Within r2SCAN+rVV10, I₃Se (space group C2/m, No. 12) is found to have an effective electron mass in the b direction of 0.49 mₑ, an electron effective mass at 28° from [101̄] of 1.4 mₑ and an electron effective mass at 30° from [101] of 2.5 mₑ.

Within r2SCAN, BeF₆Pt (space group R3̄, No. 148) is found to have an ab-plane effective electron mass of 9.4 mₑ and an electron effective mass along c of 3.3 mₑ.

CsVBr3 (space group P63/mmc) was studied in r2SCAN+U+rVV10, where its ab-plane effective electron mass equals 4.5 mₑ and its electron effective mass along c equals 4.3 mₑ.

Within r2SCAN+rVV10, BCsK₂P₂ (space group C2/c, No. 15) is found to have an effective electron mass in the b direction of 0.45 mₑ, an electron effective mass at 4° from c* of 0.54 mₑ and an electron effective mass at 4° from the a axis of 0.81 mₑ.

Within r2SCAN+rVV10, C₁₃H₁₅Cl₂NO₂ (space group P1̄, No. 2) is found to have an electron effective mass at 15° from [11̄1̄] of 2.3 mₑ and an electron effective mass at 13° from [111] of 3.2 mₑ.

Within r2SCAN+U, dititanium trioxide (space group C2/m, No. 12) is found to have an electron m* at 6° relative to the c axis of 1.3 mₑ, an effective electron mass in the b direction of 1.8 mₑ and an effective mass of electrons at an angle of 6° to the normal of the (100) plane of 2.3 mₑ.

Cl₄CsKMg (space group P2₁/m, No. 11) was studied in r2SCAN+rVV10, where its electron effective mass at 17° from [101̄] equals 0.42 mₑ and its electron mass transverse to that direction equals 0.43 mₑ.

RaCuO2 (space group Cmcm) was studied in r2SCAN, where its electron effective mass along c equals 0.94 mₑ and its effective electron mass in the b direction equals 23 mₑ.

Br₆K₃Ti (space group P2₁/c, No. 14) was studied in r2SCAN+U+rVV10, where its electron effective mass at 7° from c* equals 15 mₑ, its effective electron mass in the b direction equals 24 mₑ and its electron effective mass at 7° from the a axis equals 35 mₑ.

Li3Rh3GeO8 (space group R-3m) was studied in r2SCAN, where its ab-plane effective electron mass equals 0.87 mₑ and its electron effective mass along c equals 3.0 mₑ.

H₁₂Li₄N₆Zn (space group C222₁, No. 20) was studied in r2SCAN, where its effective electron mass in the b direction equals 0.48 mₑ, its electron effective mass along c equals 0.54 mₑ and its electron mass parallel to the a-axis equals 0.55 mₑ.

Within r2SCAN+rVV10, Cl₁₃PRe₂ (space group P2₁/m, No. 11) is found to have an effective electron mass in the b direction of 13 mₑ, an effective mass of electrons at an angle of 12° to the normal of the (100) plane of 16 mₑ and an electron m* at 12° relative to the c axis of 32 mₑ.

Within r2SCAN+rVV10, C₃H₃Br₂Cu₂N₃ (space group P6₃mc, No. 186) is found to have an ab-plane effective electron mass of 41 mₑ and an electron effective mass along c of 13 mₑ.

CdO₃SrZn (space group P2₁/m, No. 11) was studied in r2SCAN, where its effective electron mass in the b direction equals 0.28 mₑ, its electron effective mass at 23° from [101̄] equals 0.29 mₑ and its electron effective mass at 2° from [101] equals 0.32 mₑ.

C₈H₈N₂ (space group P2₁2₁2₁, No. 19) was studied in r2SCAN+rVV10, where its electron mass parallel to the a-axis equals 1.1 mₑ, its electron effective mass along c equals 3.6 mₑ and its effective electron mass in the b direction equals 3.9 mₑ.

I₁₀NiY₆ (space group P1̄, No. 2) was studied in r2SCAN+rVV10, where its electron effective mass at 13° from [111̄] equals 0.63 mₑ, its electron effective mass at 19° from [11̄0] equals 0.67 mₑ and its electron effective mass at 22° from [111] equals 1.3 mₑ.

CrCsTe₂ (space group R3m, No. 160) was studied in r2SCAN+rVV10, where its ab-plane effective electron mass equals 0.95 mₑ.

Within r2SCAN+U+rVV10, Br₅MnRb₃ (space group I4/mcm, No. 140) is found to have an ab-plane effective electron mass of 0.95 mₑ and an electron effective mass along c of 0.90 mₑ.

Ba3CeV2O9 (space group C2) was studied in r2SCAN+U, where its effective electron mass in the b direction equals 3.9 mₑ.

Within r2SCAN, Bi₂O₆RhSc (space group P2₁/c, No. 14) is found to have an effective electron mass in the b direction of 0.68 mₑ, an electron m* at 5° relative to the c axis of 0.71 mₑ and an effective mass of electrons at an angle of 5° to the normal of the (100) plane of 1.9 mₑ.

FeGeO₄Zn (space group P4₁22, No. 91) was studied in r2SCAN+U, where its ab-plane effective electron mass equals 0.31 mₑ and its electron effective mass along c equals 0.32 mₑ.

Within r2SCAN+rVV10, Cs₃NpSc₂Te₆ (space group C2/m, No. 12) is found to have an electron m* at 6° relative to the c axis of 0.84 mₑ and an electron mass transverse to that direction of 0.59 mₑ.

Br₆MgPuTl (space group P3̄1c, No. 163) was studied in r2SCAN+rVV10, where its ab-plane effective electron mass equals 32 mₑ.

Within r2SCAN+rVV10, C₁₀H₂₄CdCl₂N₄S₂ (space group P1̄, No. 2) is found to have an electron effective mass at 17° from the a axis of 1.4 mₑ and an effective mass of electrons at an angle of 6° to the crystallographic b axis of 6.4 mₑ.

MgZnGe2O6 (space group C2/c) was studied in r2SCAN, where its electron effective mass at 4° from c* equals 0.31 mₑ, its electron effective mass at 4° from the a axis equals 0.35 mₑ and its effective electron mass in the b direction equals 0.37 mₑ.

Within r2SCAN+rVV10, LiNO₂·H₂O (space group P2₁/c, No. 14) is found to have an electron effective mass at 4° from the a axis of 3.5 mₑ, an effective electron mass in the b direction of 25 mₑ and an electron effective mass at 4° from c* of 34 mₑ.

Li2H4TeO6 (space group C2/c) was studied in r2SCAN+rVV10, where its electron m* at 10° relative to the c axis equals 0.54 mₑ, its effective mass of electrons at an angle of 10° to the normal of the (100) plane equals 0.57 mₑ and its effective electron mass in the b direction equals 0.58 mₑ.

CeTe₄Tl₄ (space group C2/m, No. 12) was studied in r2SCAN+rVV10, where its effective electron mass in the b direction equals 20 mₑ.

Ce₂N₇P₃ (space group C2/c, No. 15) was studied in r2SCAN, where its effective electron mass in the b direction equals 12 mₑ, its electron mass parallel to the a-axis equals 18 mₑ and its out-of-plane (⊥ ab) electron effective mass m* equals 45 mₑ.

Ba3(BH4)3(BO3) (space group Cmc21) was studied in r2SCAN, where its electron effective mass along c equals 0.68 mₑ, its electron mass parallel to the a-axis equals 0.78 mₑ and its effective electron mass in the b direction equals 1.0 mₑ.

Within r2SCAN+rVV10, Cl₃FK₂Pt (space group Amm2, No. 38) is found to have an effective electron mass in the b direction of 0.50 mₑ, an electron effective mass along c of 0.89 mₑ and an electron mass parallel to the a-axis of 6.1 mₑ.

Within r2SCAN+U+rVV10, monoclinic chromic chloride is found to have an electron effective mass at 8° from [101] of 2.5 mₑ, an effective electron mass in the b direction of 7.7 mₑ and an electron effective mass at 9° from [101̄] of 8.4 mₑ.